First-principles data

| crystal | space group | theory | electrons per atom (filled shells, Pb 6s) | band centre from the valence band top (filled shells, Pb 6s) [eV] | electrons per atom (filled shells, Pb 6p) | band centre from the valence band top (filled shells, Pb 6p) [eV] | electrons per atom (filled shells, H 1s) | band centre from the valence band top (filled shells, H 1s) [eV] |
|---|---|---|---|---|---|---|---|---|
| C32H28CaO14PbS4 | C2/m, No. 12 | r2SCAN+rVV10 | 2.0 | -5.21 | 1.0 | -2.90 | 0.7 | -5.87 |